Crystal & System & Functional & Remark & Adsorption energy before reaction (negative if bound) [eV] & Reaction energy (from the separated reactants to the separated products) [eV] & Reaction energy (from the separated reactants to the adsorbed products, before desorption) [eV] & Desorption energy of the gaseous product [eV] \\
\hline
Si(111), with one H on each top Si atom & etch step (*Si)GeF3 + H2O(g) → *SiH + GeF3(OH)(g) (H2O breaking the last Ge-Si back bond), 1.15 nm² cell & HSE06-D3(BJ)//r²SCAN+rVV10 with a ωB97M-V cluster correction & not checked against measurements & -0.30 & 0.54 & 0.25 & 0.29 \\